DFT results

compound, space group, case, method, remark, result
Sr2Rh4Sn3Bi, P-4m2, -, DFT (PBEsol), -, electronic DOS in a window of about ±0.4 eV centered on the Fermi energy 0.594 states/eV per atom
Zr3Sn, Pm-3m, "As_Sn defect, 1 in every 8 substituted", r²SCAN+SOC, -, electronic DOS in a window of about ±0.4 eV centered on the Fermi energy 1.059 states/eV per atom
SnTe2 (tin ditelluride), P63mc, "Sb_Te defect (site 1 of 2), 1 in every 16 substituted", r²SCAN+rVV10, -, electronic DOS in a window of about ±0.4 eV centered on the Fermi energy 0.451 states/eV per atom
Ni3CuO, Pm-3m, "Cd_Cu defect, 1 in every 8 substituted", LDA+U, -, electronic DOS in a window of about ±0.4 eV centered on the Fermi energy 0.513 states/eV per atom
Sc4Rh3Cu, P4/mmm, "Cu_Sc^0 defect (14-fold site), 32-atom simulation cell", r²SCAN+SOC, -, electronic DOS in a window of about ±0.4 eV centered on the Fermi energy 0.463 states/eV per atom
NiAuSn4, P4/mmm, -, BLYP, -, electronic DOS in a window of about ±0.4 eV centered on the Fermi energy 0.565 states/eV per atom
Ba5Ge2Bi, I4/mcm, -, DFT (r2SCAN), -, electronic DOS in a window of about ±0.4 eV centered on the Fermi energy 0.430 states/eV per atom
Co12Al11CdSi6, P31m, -, DFT (r2SCAN), -, electronic DOS in a window of about ±0.4 eV centered on the Fermi energy 0.583 states/eV per atom
CrMnAs, P4/nmm, "vanadium-on-manganese substitution, 1 in every 8 substituted", HSEsol, -, electronic DOS in a window of about ±0.4 eV centered on the Fermi energy 0.107 states/eV per atom; spin polarization near the Fermi level -17.79 %; net spin magnetic moment per cell 1.983 Bohr magnetons; maximum spin magnetic moment on a single atom 4.357 Bohr magnetons
PtCu3, Pm-3m, "Fe_Pt defect, 1 in every 8 substituted", hybrid DFT (HSE06), -, electronic DOS in a window of about ±0.4 eV centered on the Fermi energy 0.233 states/eV per atom; spin polarization near the Fermi level -15.35 %; net spin magnetic moment per cell 3.646 Bohr magnetons; maximum spin magnetic moment on a single atom 3.414 Bohr magnetons
Hf2Nb3C5, C2/m, "Ta_Nb defect (site 1 of 2), 1 in every 9 substituted", DFT (PBEsol), -, electronic DOS in a window of about ±0.4 eV centered on the Fermi energy 0.293 states/eV per atom
CaMg2InO, P4/mmm, -, r²SCAN+D3(BJ), -, electronic DOS in a window of about ±0.4 eV centered on the Fermi energy 0.273 states/eV per atom
C54 titanium disilicide, -, "Cd_Si defect, 25% Cd doping", M11-L, -, electronic DOS in a window of about ±0.4 eV centered on the Fermi energy 0.742 states/eV per atom
Ru3Pt, P63/mmc, -, GAM, -, electronic DOS in a window of about ±0.4 eV centered on the Fermi energy 1.283 states/eV per atom
La6BiO12, R-3, "Cl_O defect (next to 1 Bi), 1 in every 24 substituted", DFT (r2SCAN), -, electronic DOS in a window of about ±0.4 eV centered on the Fermi energy 0.731 states/eV per atom
BaAl4, I4/mmm, "K_Ba defect, 20% K doping", DFT (PBEsol), -, electronic DOS in a window of about ±0.4 eV centered on the Fermi energy 0.273 states/eV per atom
CoPtCu5, Cm, -, BLYP, -, electronic DOS in a window of about ±0.4 eV centered on the Fermi energy 0.533 states/eV per atom; spin polarization near the Fermi level -36.87 %; maximum spin magnetic moment on a single atom 1.512 Bohr magnetons
Zr3Pd4Sb4, P1, "V_Zr^0 defect (11-fold site), 33-atom simulation cell", DFT (PBEsol), -, electronic DOS in a window of about ±0.4 eV centered on the Fermi energy 0.479 states/eV per atom
MgY3Rh8, Cm, "Rh_Y^0 defect (next to 3 Mg, 12 Rh and 1 Y), 36-atom simulation cell", DFT (r2SCAN), -, electronic DOS in a window of about ±0.4 eV centered on the Fermi energy 0.830 states/eV per atom
Ti3V2CN4, I4mm, "neutral V vacancy (next to 6 N), 50-atom cell", r²SCAN+D3(BJ)-ATM, -, electronic DOS in a window of about ±0.4 eV centered on the Fermi energy 0.454 states/eV per atom
Hf6Zr2Mn, P-62m, "V_Hf^0 defect (14-fold site), 27-atom simulation cell", hybrid DFT (HSE06), -, electronic DOS in a window of about ±0.4 eV centered on the Fermi energy 0.834 states/eV per atom
YPd3Ga4, P4/mmm, "Zn_Ga defect, 1 in every 16 substituted", r²SCAN+D3(BJ), -, electronic DOS in a window of about ±0.4 eV centered on the Fermi energy 0.447 states/eV per atom
V3FeN, Cmcm, -, DFT (r2SCAN), -, electronic DOS in a window of about ±0.4 eV centered on the Fermi energy 0.892 states/eV per atom
Ir3Ni5Si8, Cm, -, TM, -, electronic DOS in a window of about ±0.4 eV centered on the Fermi energy 0.233 states/eV per atom
Hf2Pt9Zn, P4/mmm, "Pd_Pt defect (site 2 of 4), 1 in every 18 substituted", hybrid DFT (HSE06), -, electronic DOS in a window of about ±0.4 eV centered on the Fermi energy 0.409 states/eV per atom
MgRuO4, I41/a, -, DFT (r2SCAN), -, electronic DOS in a window of about ±0.4 eV centered on the Fermi energy 0.250 states/eV per atom; spin polarization near the Fermi level 59.52 %; maximum spin magnetic moment on a single atom 1.090 Bohr magnetons
Ba6PdN, R-3, "As_N defect, 1 in every 4 substituted", SCAN+rVV10, -, electronic DOS in a window of about ±0.4 eV centered on the Fermi energy 0.948 states/eV per atom
ZrAgZn2, Cmcm, -, hybrid DFT (HSE06), -, electronic DOS in a window of about ±0.4 eV centered on the Fermi energy 0.411 states/eV per atom
Hf3B2Bi, P63/mmc, -, r²SCAN+SOC, doubtful, electronic DOS in a window of about ±0.4 eV centered on the Fermi energy 0.366 states/eV per atom
Cu3Sn, I4/mmm, "Ni_Cu defect (site 2 of 2), 1 in every 24 substituted", r²SCAN+rVV10, -, electronic DOS in a window of about ±0.4 eV centered on the Fermi energy 0.246 states/eV per atom
V2Al3, P4/m, -, DFT (PBEsol), -, electronic DOS in a window of about ±0.4 eV centered on the Fermi energy 0.718 states/eV per atom
TaW6Mo, Cmmm, "Pb_Mo defect, 1 in every 4 substituted", rev-vdW-DF2, -, electronic DOS in a window of about ±0.4 eV centered on the Fermi energy 0.471 states/eV per atom